diamond cubic silicon, In on a lattice site (In_Si), charge 0, spin 1/2, about Cs symmetry, nucleus: Si with 3 Si at 2.33 Å and 1 In at 2.60 Å, with the most spin by DD-PBE0 on HSE06 geometries (remark: the cell is far too small for this state; the isotropic part lacks core polarization) → ²⁹Si isotropic hf coupling (Axx + Ayy + Azz)/3 -17.7 MHz, axial spin-dipolar term b of the ²⁹Si A-tensor (A∥ = a_iso + 2b) -15.9 MHz